With PET-OMat-S (machine-learned potential), we obtain for ordered Ta0.5Nb0.5NiAl2 (Cm) a ΔE_f of -0.25 eV per atom. Calculations on the (010) facet of intermetallic MgY3Ir3Zn2 (Amm2) (18.3 Å thick film) with SG4 yield a computed band-gap energy of 0.00 eV. Calculations on the (11-20) surface of RbWCl6 (R-3m) (4.7 Å film) with HSE06 yield a work function of 5.33 eV. With rev-vdW-DF2, we obtain for the (11-20) facet of intermetallic YPd2ZnGa2 (P-3m1) (8.5 Å thick film) (remark: doubtful: it includes the strain energy of another functional's geometry) a specific surface energy of 1.38 J/m^2. With HSE06, we obtain for the (110) surface of Ba3Mg4La (P4/mmm) (14.6 Å film) (remark: doubtful: it includes the strain energy of another functional's geometry) a specific surface energy of 0.51 J/m^2. Calculations on a neutral thallium vacancy defect in Li2ThTl2S4 (lithium thorium thallium sulfide) (C2/m) (36-site supercell, all Δμ = 0 relative to the elemental phases) with r²SCAN+SOC (remark: doubtful: it includes the strain energy of another functional's geometry) yield an energy of formation of 1.85 eV. With PBEsol, we obtain for a neutral germanium vacancy defect in CaPdPtGe2 (calcium palladium platinum germanide) (I-4m2) (25-atom simulation cell) an avg. 1NN radial relaxation around the defect (+ outward, − inward) of -0.440 Å and a greatest distance moved by any host atom of 0.988 Å. Calculations on a neutral phosphorus vacancy defect (site 2 of 4) in Al3As2In3P4 (P3m1) (36-site supercell, all Δμ = 0 relative to the elemental phases) with r²SCAN+D3(BJ) (remark: doubtful: it includes the strain energy of another functional's geometry) yield an energy of formation of 4.14 eV.